Computed values

Crystal & Symmetry & Theory & Electronic part of the relative permittivity at the r²SCAN level & measured \\
\hline
Ga$_{2}$O$_{3}$ & #9 & r²SCAN & 3.12 & Ga2O3 (C2/m): electronic permittivity = 3.7 (square of refractive index) \\
MgBO$_{2}$F & #61 & r²SCAN & 2.52 & - \\
La$_{4}$SbO$_{4}$I & #10 & r²SCAN & 6.70 & - \\
BaO & #215 & r²SCAN & 3.58 & BaO (Fm-3m): electronic permittivity = 3.9 (from n squared) \\
BaCO$_{3}$ & #189 & r²SCAN & 2.95 & - \\
MgAl$_{2}$O$_{4}$ spinel & #227 & r²SCAN & 2.90 & electronic permittivity = 2.96 (square of refractive index) \\
Cs$_{8}$AuTl$_{6}$In$_{5}$ & #167 & r²SCAN & 10.07 & - \\
zircon-type ScPO4 & I41/amd & r²SCAN & 3.55 & - \\
zircon-type ScAsO$_{4}$ & - & r²SCAN & 3.84 & - \\
Ca2B6O11 & P4bm & r²SCAN & 2.98 & - \\
Rb$_{3}$Y$_{2}$(AsO$_{4}$)$_{3}$ & #15 & r²SCAN & 2.79 & - \\
chalcopyrite CuGaSe2 & I-42d & r²SCAN & 9.45 & electronic permittivity = 7.3 (298 K, from refractive index squared) \\
BiNbO$_{4}$ & #198 & r²SCAN & 4.39 & - \\
Ra$_{2}$Ba$_{4}$Au$_{3}$Sb$_{3}$ & #164 & r²SCAN & 14.78 & - \\
GaSe & #187 & r²SCAN & 6.86 & electronic permittivity = 7.1 (ε, single crystal, in the basal plane, 298 K, 0.8-1.1 um, reflectance) \\
Ba2ZnMoO6 & Fm-3m & r²SCAN & 4.93 & - \\
BeO & #62 & r²SCAN & 2.76 & BeO (P63mc): electronic permittivity = 3 (optical dielectric constant) \\
Na$_{7}$AgPd$_{4}$Te$_{7}$Se & #8 & r²SCAN & 10.42 & - \\
Al$_{7}$O$_{2}$F$_{17}$ & #5 & r²SCAN & 2.14 & - \\
K$_{2}$SnO$_{3}$ & #62 & r²SCAN & 2.91 & - \\
ZnAl$_{2}$Se$_{4}$ & #98 & r²SCAN & 4.74 & - \\
Sr$_{2}$(C$_{2}$O$_{4}$)(O$_{2}$) & #65 & r²SCAN & 2.60 & - \\
Ba$_{3}$Sb$_{2}$ & #62 & r²SCAN & 9.00 & - \\
CaAl2O4 & P21/c & r²SCAN & 2.82 & - \\
Si$_{3}$P$_{2}$H$_{6}$ & #199 & r²SCAN & 2.80 & - \\
Mg$_{3}$MoN$_{4}$ & #13 & r²SCAN & 8.42 & - \\
Sr2Sc2O5 & C2/m & r²SCAN & 3.73 & - \\